DFT results

## Al5 As3 Ga1 P3 in Pmm2, #25, neutral P monovacancy (site 3 of 3), 24-atom cell, from the pure elements
DFT-r2SCAN results
energy of formation: 3.93 eV

## Ni6 Pt5 V1 in Immm, #71, neutral vanadium-on-Pt antisite defect (site 2 of 3), 36-atom cell, from the pure elements
DFT-r2SCAN results
energy of formation: -1.10 eV

## Ca1 Mg14 Zr1 in P-6m2, #187, neutral Zr-on-Mg antisite defect (next to 10 Mg and 2 Zr), 32-atom cell, from the pure elements
rSCAN results
remark: doubtful: it includes the strain energy of another functional's geometry
energy of formation: 0.45 eV

## GaAlS3 in Pnma, neutral Li interstitial, 40-atom cell, from the pure elements
optB86b-vdW results
remark: doubtful: it includes the strain energy of another functional's geometry
energy of formation: -0.50 eV

## In1 N1 O1 Zn1 in Pca21, #29, neutral In-on-Zn antisite defect, 32-atom cell, from the pure elements
DFT-HSE06 results
remark: doubtful: it includes the strain energy of another functional's geometry
energy of formation: 1.11 eV

## Ca2 Pt3 Zn1 in R-3m, #166, neutral N interstitial defect, 24-atom cell, from the pure elements
DFT-PBEsol results
energy of formation: 1.73 eV

## In1 K2 Na1 P2 in C2/c, #15, neutral P self-interstitial, 24-atom cell, from the pure elements
DFT-r2SCAN results
remark: doubtful: it includes the strain energy of another functional's geometry
energy of formation: 1.11 eV

## Ag4 Cu3 in R-3m, #166, neutral Ag-on-Cu antisite defect (next to 12 Cu), 28-atom cell, Ag-rich
DFT-r2SCAN results
energy of formation: 0.22 eV

## Nb6 Sn6 Sr1 in P6/mmm, #191, neutral Sn monovacancy (site 2 of 3), 26-atom cell, from the pure elements
SevenNet-0 (machine-learned potential) results
energy of formation: 2.46 eV

## NaZnP in P63/mmc, neutral Zn-on-Na antisite, 24-atom cell, from the pure elements
DFT-r2SCAN results
energy of formation: 2.57 eV

## PbSn2Te3 in Immm, neutral Pb-on-Sn antisite, 30-atom cell, from the pure elements
DFT-PBEsol results
remark: doubtful
energy of formation: -0.18 eV

## Pb2SnSe2Te in P-3m1, neutral Se vacancy, 24-atom cell, from the pure elements
DFT-PBEsol results
energy of formation: 2.09 eV

## IrCuIn4 in Fmmm, neutral Ir vacancy, 24-atom cell, from the pure elements
r2SCAN+SOC results
remark: doubtful: it includes the strain energy of another functional's geometry
energy of formation: 1.03 eV

## Ir1 Ni2 Sc4 Zn1 in R-3m, #166, neutral Zn-on-Ir antisite defect, 32-atom cell, from the pure elements
r2SCAN+rVV10 results
remark: doubtful: it includes the strain energy of another functional's geometry
energy of formation: 1.83 eV

## Pd1 Pt6 V1 in P4/mmm, #123, neutral vanadium monovacancy, 32-atom cell, from the pure elements
DFT-r2SCAN results
remark: doubtful: it includes the strain energy of another functional's geometry
energy of formation: 2.57 eV

## Au2 In1 Ti3 in P4/mmm, #123, neutral Ti-on-In antisite defect, 24-atom cell, from the pure elements
DFT-r2SCAN results
energy of formation: 0.41 eV